First-principles data

CCSD(T) embedded in RPA+ run on AlN, C migration by the interstitial mechanism, wurtzite, charge +2 (remark: this method missed its lab check) finished: migration barrier (within the (0 0 1) plane) = 1.43 eV
DFT-HSE06 run on C8H2Cu2O6 [R-3], (02-21) surface, ending in O over 2 O (out of HCO2), HC (out of HCO2) and Cu, from the bulk band edges finished: electron affinity = 4.44 eV
r2SCAN with HSE06 band edges run on Hf2RuPdBi2 [I-42d], C on Bi's site, in the growth that favours it most (remark: further charges may be stable) finished: formation energy with Fermi level in mid gap = 6.64 eV
DFT-r2SCAN run on ErPdSn (10-10) surface [P-62m, no. 189], terminated by Sn over Pd and, on the other side, terminated by ErPdSn over Sn finished: mean surface energy = 1.28 J/m², mean tensile surface stress averaged over directions = 1.4 N/m